Computed values

## silylation channel of the gas-phase MoF$_5$ + SiHCl$_3$ reaction leading to Mo(SiCl$_3$)F$_4$ + HF
transition-state theory with Eckart tunneling on PBE0-D3(BJ)//ωB97X-D3(BJ) (ωB97X-V for some structures) results
remark: not checked against measurements
log10 k at 100 °C (high-pressure limit, k in cm³ molecule⁻¹ s⁻¹): -34.3
log10 k at 200 °C (high-pressure limit, k in cm³ molecule⁻¹ s⁻¹): -30.3
log10 k at 300 °C (high-pressure limit, k in cm³ molecule⁻¹ s⁻¹): -27.6
log10 k at 400 °C (high-pressure limit, k in cm³ molecule⁻¹ s⁻¹): -25.7

## gas-phase ligand exchange Ta((CH3)3CN)(N(CH3)2)3 + SiH2I2 → Ta((CH3)3CN)(N(CH3)2)2I + SiH2IN(CH3)2
transition-state theory with Eckart tunneling on ωB97M-V//ωB97X-D3(BJ) results
remark: not checked against measurements; a far lower saddle may exist; overstated, as the saddle lies below the reactants
log10 k at 100 °C (high-pressure limit, k in cm³ molecule⁻¹ s⁻¹): -15.1
log10 k at 200 °C (high-pressure limit, k in cm³ molecule⁻¹ s⁻¹): -15.6
log10 k at 300 °C (high-pressure limit, k in cm³ molecule⁻¹ s⁻¹): -15.8
log10 k at 400 °C (high-pressure limit, k in cm³ molecule⁻¹ s⁻¹): -16.0

## gas-phase reaction Ru(OH)F$_4$ + H$_2$O → Ru(OH)$_2$F$_3$ + HF
transition-state theory with Eckart tunneling on PW6B95-D3(BJ)//ωB97X-D3(BJ) results
remark: the same calculation in ωB97M-V missed its lab check on rates; needs a change of spin, so may be far slower; overstated, as the saddle lies below the reactants
log₁₀(k$_∞$/cm³ molecule⁻¹ s⁻¹) at 100 °C for the quartet pathway: -9.3
log₁₀(k$_∞$/cm³ molecule⁻¹ s⁻¹) at 200 °C for the quartet pathway: -9.7
log₁₀(k$_∞$/cm³ molecule⁻¹ s⁻¹) at 300 °C for the quartet pathway: -10.3
log₁₀(k$_∞$/cm³ molecule⁻¹ s⁻¹) at 400 °C for the quartet pathway: -10.8

## the gas-phase protolysis WO2Cl2 + HN(CH3)2 → WO2(N(CH3)2)Cl + HCl
transition-state theory with Eckart tunneling on r²SCAN-D4//ωB97X-D3(BJ) results
remark: the same calculation in ωB97M-V missed its lab check on rates
log10 k at 100 °C (high-pressure limit, k in cm³ molecule⁻¹ s⁻¹): -18.5
log10 k at 200 °C (high-pressure limit, k in cm³ molecule⁻¹ s⁻¹): -17.7
log10 k at 300 °C (high-pressure limit, k in cm³ molecule⁻¹ s⁻¹): -17.1
log10 k at 400 °C (high-pressure limit, k in cm³ molecule⁻¹ s⁻¹): -16.7

## vapor-phase conversion of IrH(CO)$_3$ into IrH$_2$I(CO)$_3$ via HI oxidative addition
transition-state theory with Eckart tunneling on PBE0-D3(BJ)//ωB97X-D3(BJ) results
remark: the same calculation in ωB97M-V missed its lab check on rates; overstated, as the saddle lies below the reactants; may be far slower at low pressure
log10 k at 100 °C (high-pressure limit, k in cm³ molecule⁻¹ s⁻¹): -9.7
log10 k at 200 °C (high-pressure limit, k in cm³ molecule⁻¹ s⁻¹): -10.1
log10 k at 300 °C (high-pressure limit, k in cm³ molecule⁻¹ s⁻¹): -10.5
log10 k at 400 °C (high-pressure limit, k in cm³ molecule⁻¹ s⁻¹): -10.9

## protonolysis reaction ReF6(g) + H2O2(g) → Re(OOH)F5(g) + HF(g)
transition-state theory with Eckart tunneling on CCSD(T)//ωB97X-D3(BJ) results
remark: the same calculation in ωB97M-V missed its lab check on rates; strong spin-orbit coupling is left out; its basis overbinds saddles with such heavy atoms, so the barrier is probably too low
log10 k at 100 °C (high-pressure limit, k in cm³ molecule⁻¹ s⁻¹): -21.9
log10 k at 200 °C (high-pressure limit, k in cm³ molecule⁻¹ s⁻¹): -20.3
log10 k at 300 °C (high-pressure limit, k in cm³ molecule⁻¹ s⁻¹): -19.2
log10 k at 400 °C (high-pressure limit, k in cm³ molecule⁻¹ s⁻¹): -18.4

## the gas-phase ligand exchange Rh(hfac)(CO)2 + SiH2Cl2 → RhCl(CO)2 + SiH2ClOC(CF3)(CHC(CF3)(O)), hfac: hexafluoroacetylacetonate
transition-state theory with Eckart tunneling on ωB97M-V//ωB97X-D3(BJ) results
remark: not checked against measurements; a lower saddle may exist
log10 k at 100 °C (high-pressure limit, k in cm³ molecule⁻¹ s⁻¹): -28.2
log10 k at 200 °C (high-pressure limit, k in cm³ molecule⁻¹ s⁻¹): -25.5
log10 k at 300 °C (high-pressure limit, k in cm³ molecule⁻¹ s⁻¹): -23.7
log10 k at 400 °C (high-pressure limit, k in cm³ molecule⁻¹ s⁻¹): -22.5

## gas-phase abstraction reaction of SnCl$_4$ with GeH$_3$ to give SnCl$_3$ and GeH$_3$Cl
transition-state theory with Eckart tunneling on PW6B95-D3(BJ)//ωB97X-D3(BJ) results
log10 k at 100 °C (high-pressure limit, k in cm³ molecule⁻¹ s⁻¹): -11.5
log10 k at 200 °C (high-pressure limit, k in cm³ molecule⁻¹ s⁻¹): -11.6
log10 k at 300 °C (high-pressure limit, k in cm³ molecule⁻¹ s⁻¹): -11.7
log10 k at 400 °C (high-pressure limit, k in cm³ molecule⁻¹ s⁻¹): -11.7

## gas-phase reaction SiH$_3$N(CH$_3$)$_2$ + CH$_3$C(O)OH → SiH$_3$OC(CH$_3$)(O) + HN(CH$_3$)$_2$
transition-state theory with Eckart tunneling on CCSD(T)//ωB97X-D3(BJ) results
remark: the same calculation in ωB97M-V missed its lab check on rates; overstated, as the saddle lies below the reactants
log10 k at 100 °C (high-pressure limit, k in cm³ molecule⁻¹ s⁻¹): -12.7
log10 k at 200 °C (high-pressure limit, k in cm³ molecule⁻¹ s⁻¹): -13.2
log10 k at 300 °C (high-pressure limit, k in cm³ molecule⁻¹ s⁻¹): -13.6
log10 k at 400 °C (high-pressure limit, k in cm³ molecule⁻¹ s⁻¹): -13.8

## the gas-phase oxidative addition PtCl2(CO) + Cl2 → PtCl4(CO)
transition-state theory with Eckart tunneling on ωB97M-V//ωB97X-D3(BJ) results
remark: this method missed its lab check on rates; spin-contaminated; may be far slower at low pressure
log10 k at 100 °C (high-pressure limit, k in cm³ molecule⁻¹ s⁻¹): -19.5
log10 k at 200 °C (high-pressure limit, k in cm³ molecule⁻¹ s⁻¹): -18.3
log10 k at 300 °C (high-pressure limit, k in cm³ molecule⁻¹ s⁻¹): -17.5
log10 k at 400 °C (high-pressure limit, k in cm³ molecule⁻¹ s⁻¹): -16.9

## the gas-phase protolysis MoO2I2 + (CH3)3CNH2 → MoO2((CH3)3CNH)I + HI
transition-state theory with Eckart tunneling on r²SCAN-D4//ωB97X-D3(BJ) results
remark: the same calculation in ωB97M-V missed its lab check on rates
log10 k at 100 °C (high-pressure limit, k in cm³ molecule⁻¹ s⁻¹): -18.8
log10 k at 200 °C (high-pressure limit, k in cm³ molecule⁻¹ s⁻¹): -18.2
log10 k at 300 °C (high-pressure limit, k in cm³ molecule⁻¹ s⁻¹): -17.7
log10 k at 400 °C (high-pressure limit, k in cm³ molecule⁻¹ s⁻¹): -17.4

## the gas-phase ligand exchange MoOF4 + TiCl4 → MoOClF3 + TiCl3F
transition-state theory with Eckart tunneling on CCSD(T)//ωB97X-D3(BJ) results
remark: not checked against measurements; part of the path wasn't followed, so the barrier may be higher; its basis overbinds saddles with such heavy atoms, so the barrier is probably too low
log10 k at 100 °C (high-pressure limit, k in cm³ molecule⁻¹ s⁻¹): -17.4
log10 k at 200 °C (high-pressure limit, k in cm³ molecule⁻¹ s⁻¹): -16.8
log10 k at 300 °C (high-pressure limit, k in cm³ molecule⁻¹ s⁻¹): -16.3
log10 k at 400 °C (high-pressure limit, k in cm³ molecule⁻¹ s⁻¹): -16.0

## silylation channel of the gas-phase Co(CH$_2$CHCH$_2$)(CO)$_3$ + Si$_2$Cl$_6$ reaction leading to Co(SiCl$_3$)(CO)$_3$ + SiCl$_3$CH$_2$CHCH$_2$
transition-state theory with Eckart tunneling on PBE0-D3(BJ)//ωB97X-D3(BJ) results
remark: not checked against measurements; part of the path wasn't followed, so the barrier may be higher
log10 k at 100 °C (high-pressure limit, k in cm³ molecule⁻¹ s⁻¹): -39.9
log10 k at 200 °C (high-pressure limit, k in cm³ molecule⁻¹ s⁻¹): -34.9
log10 k at 300 °C (high-pressure limit, k in cm³ molecule⁻¹ s⁻¹): -31.6
log10 k at 400 °C (high-pressure limit, k in cm³ molecule⁻¹ s⁻¹): -29.2

## gas-phase oxidative addition Pt(CH3)2(cod) + H2S → PtH(CH3)2(cod)(SH), cod: 1,5-cyclooctadiene
transition-state theory with Eckart tunneling on PW6B95-D3(BJ)//ωB97X-D3(BJ) results
remark: the same calculation in ωB97M-V missed its lab check on rates; part of the path wasn't followed, so the barrier may be higher; may be far slower at low pressure
log10 k at 100 °C (high-pressure limit, k in cm³ molecule⁻¹ s⁻¹): -26.3
log10 k at 200 °C (high-pressure limit, k in cm³ molecule⁻¹ s⁻¹): -23.7
log10 k at 300 °C (high-pressure limit, k in cm³ molecule⁻¹ s⁻¹): -21.9
log10 k at 400 °C (high-pressure limit, k in cm³ molecule⁻¹ s⁻¹): -20.6

## gas-phase reaction Hf(MeCp)2(CH3)2 + cyclo[OSiH2OSiH2] → Hf(OSiH2OSiH2(cyclo[C(CH3)CHCHCHCH]))(MeCp)(CH3)2, second reactant: a molecular model of a siloxane ring of two Si; surface modeled: silica
transition-state theory with Eckart tunneling on PW6B95-D3(BJ)//ωB97X-D3(BJ) results
remark: not checked against measurements; part of the path wasn't followed, so the barrier may be higher
log10 k at 100 °C (high-pressure limit, k in cm³ molecule⁻¹ s⁻¹): -27.1
log10 k at 200 °C (high-pressure limit, k in cm³ molecule⁻¹ s⁻¹): -24.6
log10 k at 300 °C (high-pressure limit, k in cm³ molecule⁻¹ s⁻¹): -23.0
log10 k at 400 °C (high-pressure limit, k in cm³ molecule⁻¹ s⁻¹): -21.8

## gas-phase reaction of copper N,N'-dimethylacetamidinate, Cu(Me-amd), with OH to form Cu(CH$_3$NC(CH$_2$)NCH$_3$) and H$_2$O, Me-amd: N,N'-dimethylacetamidinate
transition-state theory with Eckart tunneling on PW6B95-D3(BJ)//ωB97X-D3(BJ) results
remark: not checked against measurements; in ωB97M-V at 300 °C it's limited by collisions, so only an upper bound; overstated, as the saddle lies below the reactants; the pair may be trapped as a complex
log10 k at 100 °C (high-pressure limit, k in cm³ molecule⁻¹ s⁻¹): -9.2
log10 k at 200 °C (high-pressure limit, k in cm³ molecule⁻¹ s⁻¹): -9.2
log10 k at 300 °C (high-pressure limit, k in cm³ molecule⁻¹ s⁻¹): -9.2
log10 k at 400 °C (high-pressure limit, k in cm³ molecule⁻¹ s⁻¹): -9.4